First-principles data

Within DFT-r2SCAN, RbTlSiSe3 [P1] is found to have a V/N of 32.1 Å³ per atom.
In experiments on unstrained HfO2 (phase not stated), the band gap is 5.6 eV. orthorhombic hafnium dioxide [#29] (uniaxial strain ε = -2% along [010]) was studied in DFT-HSE06, where its calculated band-gap energy equals 6.08 eV.
Within DFT-r2SCAN, Lu2ZnSb [Amm2] is found to have a density of 9.479 g/cm3, a ⟨dNN⟩ of 2.843 Å, an a of 4.062 Å, a lattice constant b of 4.242 Å, a unit-cell parameter c of 10.92 Å and a Lu-site bond length averaged over the 7 nearest neighbours of 3.076 Å.
Within DFT-r2SCAN, monoclinic Al4GaN3Sb2 [#5] is found to have a Sb-site bond length averaged over the 4 nearest neighbours of 2.689 Å.